First-principles data

[DD-r2SCAN] monoclinic HfO2 (P21/c), O-site N neighboring a Cu interstitial defect, minimum-energy configuration at every charge state (remark: not checked against measurements): E(2+/+) - E_VBM = 1.95 eV, pressure coefficient of the (+2/+1) charge transition level with respect to the valence band edge = 5 meV/GPa, pressure coefficient of the (+2/+1) transition level relative to the conduction band, as depth below the CBM = 3 meV/GPa